{"formula": "Sn4GeSTe4", "sg": "R3m", "case": "+1% biaxial strain in the (11-20) plane", "xc": "optB88-vdW", "calculated E_g [eV]": 0.4}
{"formula": "Au3In5Sn3Sb", "sg": "No. 38", "case": "-0.75% biaxial strain in the (001) plane", "xc": "PBE", "calculated E_g [eV]": 0.0}